{"compound": "trigonal Co6NiPd", "space_group": "P3m1", "method": "PBEsol", "bulk modulus [GPa]": 231}
{"compound": "orthorhombic CdPb3Te4", "space_group": "Cmmm", "method": "r²SCAN", "bulk modulus [GPa]": 44}
{"compound": "Y2MnFe3Ge4", "space_group": "C222", "method": "SevenNet-0 (machine-learned potential)", "bulk modulus [GPa]": 66}
{"compound": "orthorhombic Co6PdPt5", "space_group": "Immm", "method": "PET-OMat-S (machine-learned potential)", "bulk modulus [GPa]": 153}
{"compound": "tetragonal CoIr2Mn", "space_group": "I-4m2", "method": "MACE-MPA-0 (machine-learned potential)", "bulk modulus [GPa]": 253}
{"compound": "hexagonal GeSi2Ta3Zr3", "space_group": "P-62m", "method": "PET-OMAD-S (machine-learned potential)", "bulk modulus [GPa]": 158}
{"compound": "cubic Pb6SrY", "space_group": "Fm-3m", "method": "PBEsol", "bulk modulus [GPa]": 49}
{"compound": "orthorhombic AgAs2NaRa", "space_group": "F222", "method": "r²SCAN", "bulk modulus [GPa]": 45}
{"compound": "SrCoGe2O6", "space_group": "C2/c", "method": "PBEsol", "bulk modulus [GPa]": 108}
{"compound": "PtAg2Cu4", "space_group": "R3m", "method": "MACE-MPA-0 (machine-learned potential)", "bulk modulus [GPa]": 126}
{"compound": "tetragonal FeIn2Rh4Zn", "space_group": "P4/mmm", "method": "PBEsol", "bulk modulus [GPa]": 193}
{"compound": "Yb4H4BrCl3", "space_group": "I4mm", "method": "r²SCAN", "bulk modulus [GPa]": 29}
{"compound": "In5N3As2", "space_group": "R-3m", "method": "PBEsol", "bulk modulus [GPa]": 109}
{"compound": "MgSc5CuNi5", "space_group": "Cm", "method": "PET-OMat-S (machine-learned potential)", "bulk modulus [GPa]": 99}
{"compound": "orthorhombic HfMg3Pd6Ti2", "space_group": "Cmmm", "method": "r²SCAN", "bulk modulus [GPa]": 104}
{"compound": "trigonal Ag3AuIn2Ni6", "space_group": "P3m1", "method": "PET-OMat-S (machine-learned potential)", "bulk modulus [GPa]": 109}
{"compound": "Ta3Ag2", "space_group": "Fmmm", "method": "PBEsol", "remark": "doubtful: it relaxed to a cell whose proportions differ from the given one's by over 8%", "bulk modulus [GPa]": 181}
{"compound": "A15 SiW3", "method": "PBEsol", "bulk modulus [GPa]": 297}
{"compound": "InB3P2As2", "space_group": "Amm2", "method": "SevenNet-l3i5 (machine-learned potential)", "bulk modulus [GPa]": 107}
{"compound": "KNa2Au3C6", "space_group": "C2/m", "method": "SOGGA", "bulk modulus [GPa]": 46}
{"compound": "monoclinic ordered Sn1.5Si1.5N4", "space_group": "Cc", "method": "PBEsol", "bulk modulus [GPa]": 153}
{"compound": "rhombohedral ordered ScGa0.5Al0.5O3", "space_group": "R-3", "method": "r²SCAN", "bulk modulus [GPa]": 171}
{"compound": "tetragonal In4Pt", "space_group": "P4/nbm", "method": "PBEsol", "bulk modulus [GPa]": 62}
{"compound": "rhombohedral ordered Ta0.875Nb0.125C", "space_group": "R-3m", "method": "PET-OMat-S (machine-learned potential)", "bulk modulus [GPa]": 314}
{"compound": "orthorhombic AgCs4Cu3O4", "space_group": "Fmm2", "method": "PBEsol", "bulk modulus [GPa]": 26}
{"compound": "CuAg3Al3", "space_group": "R3", "method": "PET-MAD-S 1.6 (machine-learned potential)", "bulk modulus [GPa]": 91}
{"compound": "MnFe6Pt3Ni4", "space_group": "P4mm", "method": "PBEsol", "bulk modulus [GPa]": 210}
{"compound": "hexagonal BiPTi2", "space_group": "P6_3/mmc", "method": "PET-MAD-S 1.6 (machine-learned potential)", "bulk modulus [GPa]": 108}
{"compound": "rhombohedral AgCa2Pd3", "space_group": "R-3m", "method": "PBEsol", "bulk modulus [GPa]": 99}
{"compound": "monoclinic Au2PbSn3Sr3", "space_group": "Cm", "method": "r²SCAN", "remark": "doubtful: this method may have relaxed the cell to another structure than the given one", "bulk modulus [GPa]": 45}
{"compound": "monoclinic ordered BaGeAs1.5P0.5", "space_group": "C2", "method": "r²SCAN", "bulk modulus [GPa]": 46}
{"compound": "tetragonal AlTa2W", "space_group": "P4/mmm", "method": "HSE06", "bulk modulus [GPa]": 212}